Crystal & Space group & Case & Method & Remark & Result \\
\hline
OsAlO4 & P21/c & - & r2SCAN meta-GGA & - & volume per atom 10 Å^3/atom \\
(10$\bar{1}$0)-oriented YGa$_{3}$Al$_{2}$ surface & P$\bar{3}$m1 & d$_{slab}$ = 7.8 Å & r2SCAN meta-GGA & - & work function 4.4 eV \\
Ti4AlSiC2 & P-6m2 & Hf substituting for Ti (site 1 of 2), 1 in 16 & r2SCAN meta-GGA & - & DOS near E$_{F}$ (about ±0.4 eV) 0.378 states/eV per atom \\
Cs$_{4}$MgAs$_{2}$ & R$\bar{3}$m & - & r2SCAN+D3(BJ) & - & computed band gap E$_{g}$ 0.7 eV \\
(100)-oriented ScB$_{4}$ surface & P4/mbm & d$_{slab}$ = 13.8 Å & HSE06 hybrid DFT & - & work function 4.2 eV \\
HgGaSbTe & R3m & (11-20) surface, 8.9 Å film & HSE06 hybrid DFT & doubtful: it includes the strain energy of another functional's geometry & specific surface energy 0.3 J/m² \\
CsVS2O8 & P-3 & neutral S interstitial, 36-atom cell & PBE0-1/3 & doubtful & computed maximum bandgap in the neighbourhood of the Fermi energy 4.610 eV \\
scandium digermanide & Fddd & - & r2SCAN meta-GGA & - & DOS near E$_{F}$ (about ±0.4 eV) 0.397 states/eV per atom \\
ordered Y$_{2}$PTe$_{0.75}$Se$_{0.25}$ & Imm2 & - & DFT (PBEsol) & - & DOS near E$_{F}$ (about ±0.4 eV) 0.378 states/eV per atom; energy relative to the composition-weighted average of Y$_{2}$PTe and Y$_{2}$PSe in their P63/mmc forms 6.282 meV per atom \\
SrPbZr$_{3}$O$_{8}$ & Cm & - & LC-ωPBE & - & computed band gap E$_{g}$ 10.0 eV \\
TaNbCN & P3m1 & neutral $\mathrm{V_{Nb}}$ center (site 3 of 3), supercell of 48 atoms & DFT (PBEsol) & - & DOS near E$_{F}$ (about ±0.4 eV) 0.347 states/eV per atom \\
SrAgIn2 & R-3m & (11-20) surface, 9.3 Å film & DFT (PBEsol) & - & work function 3.8 eV \\
Pt5Pd4 & Immm & - & EAM (force field) & - & volume per atom 15 Å^3/atom \\
BaP$_{10}$ & Cmc2$_{1}$ & $\mathrm{Cs_{Ba}}$ center, site fraction 1/6 & HSE06 hybrid DFT & - & computed maximum bandgap in the neighbourhood of the Fermi energy 1.891 eV; computed electronic gap between occupied and empty levels 0.000 eV \\
Ti8C5 & R-3m & S substituting for C (site 3 of 3), 1 in 10 & r2SCAN meta-GGA & doubtful: the average over energy may be far from the value at the Fermi level itself, and can even change the other way & DOS near E$_{F}$ (about ±0.4 eV) 0.479 states/eV per atom \\
ordered CdSn$_{2}$Se$_{2.5}$S$_{0.5}$ & Cmmm & - & HSE06 hybrid DFT & doubtful: it includes the strain energy of another functional's geometry & energy relative to the composition-weighted average of CdSn$_{2}$S$_{3}$ and CdSn$_{2}$Se$_{3}$ in their I4/mmm forms 2.284 meV per atom \\
Ba2RhNi2 & R-3m & (11-20) surface, 4.2 Å film & DFT (PBEsol) & - & DOS near E$_{F}$ (about ±0.2 eV) 0.946 states/eV per atom \\
chalcopyrite ZnSiAs2 & I-42d & Co substituting for Si, 1 in 10 & PBEsol+DMFT & - & long-time d-shell moment in the paramagnet (maximum over sites) 0.848 Bohr magnetons; maximum instantaneous local moment of a d shell 1.619 Bohr magnetons \\
(010)-oriented Ru$_{2}$Co$_{3}$Ni$_{2}$ surface & Cm & d$_{slab}$ = 3.6 Å & HSE06 hybrid DFT & - & computed band gap E$_{g}$ 0.0 eV \\
Ca4AgAu2Bi & R-3m & - & vdW-DF-cx & - & volume per atom 25 Å^3/atom \\
(001)-oriented Ca$_{5}$Pt$_{2}$ surface & C2/c & d$_{slab}$ = 3.7 Å & r2SCAN meta-GGA & - & DOS near E$_{F}$ (about ±0.2 eV) 0.444 states/eV per atom \\
Sr2Bi3 & Pnna & neutral O interstitial, 40-atom cell, Bi-rich & DFT-LDA & doubtful: it includes the strain energy of another functional's geometry & E$_{f}$ -3.2 eV \\
Zr3Ge2 & P4/mbm & neutral Zr vacancy (6-fold site), 30-atom cell, Zr-rich & HSE06 hybrid DFT & doubtful: it includes the strain energy of another functional's geometry & E$_{f}$ 4.0 eV \\
(100)-oriented TaNb$_{2}$Si$_{2}$ surface & P4/mbm & d$_{slab}$ = 13.4 Å & HSE06 hybrid DFT & - & DOS near E$_{F}$ (about ±0.2 eV) 0.364 states/eV per atom \\
yttrium hexaboride & Pm$\bar{3}$m & $\mathrm{Se_{B}}$ center, site fraction 1/24 & SG4 & - & DOS near E$_{F}$ (about ±0.4 eV) 0.146 states/eV per atom \\
Mg$_{4}$Rh$_{2}$PtAu & R$\bar{3}$m & - & r2SCAN+SOC & doubtful: it includes the strain energy of another functional's geometry & ΔE$_{f}$ -0.7 eV/atom \\
In6GaP4As3 & P1 & neutral In-on-P antisite (site 3 of 4), 28-atom cell & HSE06 hybrid DFT & doubtful & net μ$_{spin}$ per cell 0.500 Bohr magnetons; maximum spin magnetic moment on a single atom 0.065 Bohr magnetons \\
PtPd$_{2}$Te$_{3}$Se$_{3}$ & - & neutral $\mathrm{Pt_{Te}}$ center in a sheet, supercell of 36 atoms & HSE06 hybrid DFT & - & thickness d from the bottommost to the topmost atom 2.774 angstrom; avg. 1NN radial relaxation around the defect (+ outward, − inward) 0.006 angstrom; largest displacement magnitude among host-lattice atoms 0.106 angstrom \\
Ba2NbIrO6 & Fm-3m & Rb substituting for Ba, 1 in 6 & DFT (PBEsol) & doubtful: two programs disagree under PBEsol & energy of substitution 3.0 eV \\
ZrRu$_{3}$C & R$\bar{3}$m & - & PBEsol+DMFT & - & long-time d-shell moment in the paramagnet (maximum over sites) 0.079 Bohr magnetons; maximum instantaneous local moment of a d shell 1.527 Bohr magnetons; QP mass enhancement 1.176 \\
manganese selenide & P6$_{3}$/mmc & - & HISS & not the ground state & maximum spin magnetic moment on a single atom 4.462 Bohr magnetons \\
(10$\bar{1}$0)-oriented Hf$_{2}$Co$_{3}$Ge surface & P6$_{3}$/mmc & d$_{slab}$ = 12.9 Å & MACE-MPA-0 (machine-learned potential) & - & specific surface energy 2.3 J/m² \\